First-principles data

1. Si (silicon), complex of an interstitial Fe atom and a Ga substitutional, charge +1, spin 2, about Cs symmetry, nucleus: Si with 4 Si at 2.35 to 2.42 Å and 1 Fe at 2.46 Å, 2.46 Å from the atom with the most spin, mean of 2 alike: HSE06 hybrid DFT (remark: the isotropic part lacks core polarization) isotropic ²⁹Si hyperfine coupling a 2.78 MHz, axial ²⁹Si hyperfine coupling b (A∥ = a + 2b) 1.07 MHz
2. 4H-silicon carbide (P6_3mc, no. 186), interstitial W atom, 4H polytype, charge +1, spin 1/2, about C3v symmetry, nucleus: Si with 4 C at 1.88 to 1.89 Å, 3.67 Å from the atom with the most spin, mean of 3 alike: r2SCAN on HSE06 geometries (remark: the isotropic part lacks core polarization) isotropic ²⁹Si hyperfine coupling a -15.1 MHz, axial ²⁹Si hyperfine coupling b (A∥ = a + 2b) -1.23 MHz